We ran r2SCAN+rVV10 on InZnGdTe3 in Cmcm and found that its occupied In 5s band centre relative to the VBM is -3.49 eV, its In 5p electron count per atom (filled states) is 1.1, its Te 5s electron count per atom (filled states) is 1.8, its occupied Te 5s band centre relative to the VBM is -11.11 eV, its Te 5p electron count per atom (filled states) is 4.6 and its occupied Te 5p band centre relative to the VBM is -2.51 eV.
When Cs2SeBr2Cl4 in I4/mmm is calculated with r2SCAN+rVV10, the occupied Cl 3p band centre relative to the VBM is -1.76 eV.
When Rb2BaU2S7 in I4/mmm is calculated with r2SCAN+rVV10, the occupied U 5f band centre relative to the VBM is -0.94 eV, the S 3p electron count per atom (filled states) is 4.6 and the occupied S 3p band centre relative to the VBM is -1.91 eV.
We ran DFT-r2SCAN on PbSi7P10 in P1 and found that its occupied P 3p band centre relative to the VBM is -3.04 eV.
We ran r2SCAN+rVV10 on La2AgKBr8 in P2/m and found that its occupied La 4f band centre relative to the VBM is -1.74 eV, its Br 4p electron count per atom (filled states) is 5.5 and its occupied Br 4p band centre relative to the VBM is -2.16 eV.
We ran r2SCAN+rVV10 on CaYAgTe3 in Pnma and found that its occupied Te 5p band centre relative to the VBM is -2.34 eV.
We ran r2SCAN+rVV10 on C18H48GeSi3Sn in R3 and found that its occupied Ge 4p band centre relative to the VBM is -1.07 eV, its Si 3p electron count per atom (filled states) is 2.1, its C 2p electron count per atom (filled states) is 3.5, its occupied C 2p band centre relative to the VBM is -4.16 eV, its H 1s electron count per atom (filled states) is 0.6 and its occupied H 1s band centre relative to the VBM is -4.43 eV.
When PuCuCsCl6 in C2 is calculated with r2SCAN+U+rVV10, the occupied Pu 5f band centre relative to the VBM is -1.46 eV, the Cl 3p electron count per atom (filled states) is 5.4 and the occupied Cl 3p band centre relative to the VBM is -2.49 eV.
When Tl2ReBr2Cl4 in I4/mmm is calculated with r2SCAN+rVV10, the occupied Br 4p band centre relative to the VBM is -2.49 eV, the Cl 3p electron count per atom (filled states) is 5.4 and the occupied Cl 3p band centre relative to the VBM is -2.98 eV.
When GaLiRbI3 in P2_1/m is calculated with r2SCAN+rVV10, the occupied I 5p band centre relative to the VBM is -2.00 eV.
When NpKCsCl6 in P-31c is calculated with r2SCAN+U, the occupied Np 5f band centre relative to the VBM is -0.80 eV, the Cl 3p electron count per atom (filled states) is 5.5 and the occupied Cl 3p band centre relative to the VBM is -1.50 eV.
When YbSrRb2As2 in P-4m2 is calculated with r2SCAN+rVV10, the occupied As 4s band centre relative to the VBM is -10.33 eV, the As 4p electron count per atom (filled states) is 4.5 and the occupied As 4p band centre relative to the VBM is -2.24 eV.